DFT results

| crystal | space group | case | method | result |
|---|---|---|---|---|
| IrCaSi₃ | I4mm | - | PBEsol with spin–orbit coupling | (1/ρ)(dρ/dT) at 300 K 0.38 % per K; electrical resistivity at 77 K 4.1 uOhm cm; lowest 8 nm nanowire resistivity among the three axes at 300 K 40 uOhm cm; electronic mean free path λ at T = 300 K weighted by contribution to the current 5.5 nm; Drude relaxation time at 300 K 8.3 fs; Wiedemann–Franz electronic thermal conductivity at 300 K 23 W m⁻¹ K⁻¹ |
| Ni₃B (trinickel boride) | Pnma | at 300 K | r²SCAN | third-order force as a percentage of the second-order force for classical thermal displacements 17; percent 4-phonon contribution to τ⁻¹ of heat-carrying phonons 7; coherence contribution to lattice thermal conductivity in percent 6 |
| Al₂Sr₃As₄ | C2/c | - | r²SCAN and r²SCAN+rVV10 | ε∞ 8.02; ε_ionic 7.09; refractive index (RI) 2.83; birefringence magnitude 0.142; reflectivity below the band gap 0.228; optical polarizability 40.1 Å³ per formula unit |
| PtS₂ (platinum disulfide) | Fd3̄m | - | r²SCAN | mean phonon frequency ⟨ω⟩ for Pt atoms 154 cm^-1; mean phonon frequency ⟨ω⟩ for S atoms 297 cm^-1 |